DFT results

Compound & Space group & Functional & Lowest optical phonon at the zone centre (negative if imaginary) [cm⁻¹] \\
\hline
NiCuAl2 & Fm-3m & EAM (force field) & 152.3 \\
Mg4MnSTe4 & I-4 & PET-OMat-S+D3(BJ) (machine-learned potential) & 52.73 \\
NiAlNO & P4/nmm & r²SCAN & 110.6 \\
orthorhombic SnCa$_2$Ba & Cmcm & GGA-PBEsol & 50.33 \\
orthorhombic Ru$_2$WV$_3$ & Cmmm & PET-OMat-S (machine-learned potential) & 117.8 \\
orthorhombic TlAg$_2$AsS$_4$ & I222 & DFT-LDA & -25.10 \\
tetragonal VTi & P4/nmm & GGA-PBEsol & 135.0 \\
trigonal Co$_2$IrTi$_3$ & P$\bar{3}$m1 & GGA-PBEsol & 73.61 \\